r²SCAN predicts that Co2Pd2Pt5 (P-1) has a bulk modulus B$_0$ of 216 GPa.

r²SCAN gives hexagonal HfRuSi (P-62m) an abs(C$_Q$) for Ru of 38.6 MHz and a highest nuclear quadrupole resonance frequency of ruthenium of 11.5 MHz.